With r2SCAN+rVV10, we obtain for an A15 Mo3Os(100) slab a work function of 4.6 eV.
With r2SCAN+rVV10, we obtain for AgCuCdSnSe4 (I-4) a density of 5.78 g/cm³, an energy above competing phases of 24 meV/atom and a cohesive energy of 3.26 eV/atom.
With HSE06, we obtain for Sr4AlTi2NbO12 (I4/mmm) a theoretical band gap of 3.5 eV.
Calculations on a Fe4Ir(310) slab (I4/m) with r2SCAN yield a work function of 4.9 eV.
Calculations on Zr2TaB6 (P6/mmm) with r2SCAN yield an energy of formation of -0.9 eV per atom.
Calculations on PbMg12Cd3Te16 (I-43m) with HSEsol yield a theoretical band gap of 2.2 eV.
With r2SCAN+rVV10, we obtain for La3ZnO (Imma) a shear modulus of 25 GPa and a Young's modulus of 67 GPa.
Calculations on a LaBiTe(111) slab (P4/nmm) with r2SCAN yield a surface energy of 0.5 J/m².
With DD-r2SCANH, we obtain for 10H-SiC (P3m1) a theoretical band gap of 3.3 eV. Experiment gives SiC (hexagonal, P63mc) a band gap of 3.0 eV (293 K).
With r2SCAN+rVV10, we obtain for La2C (R-3m) an energy of formation of -0.2 eV per atom.
Calculations on the N_O defect in Al2SnO5 (Cmcm) with r2SCAN, against HSE06's band edges yield a defect's deepest level, from the nearer band edge of 1.91 eV and a dopant acceptor level above the valence-band top of 1.91 eV.
With r2SCAN, we obtain for a NiRh2S4(110) slab (Fd-3m) a surface energy of 1.1 J/m².
Calculations on LaPdSb (P63/mmc) with r2SCAN+rVV10 yield a density of 8.07 g/cm³, an energy above competing phases of -60 meV/atom, a cohesive energy of 5.09 eV/atom and a states at Fermi level of 0.18 per eV per atom.
Calculations on Y17GaIr6O36 (P1) with r2SCANh yield an energy of formation of -3.0 eV per atom.
With r2SCAN, we obtain for LaIr4Ge6 (I-42m) a net moment of 0.0 μB per atom.
With r2SCAN, we obtain for ThFe4Co (P-6m2) an energy of formation of 0.0 eV per atom.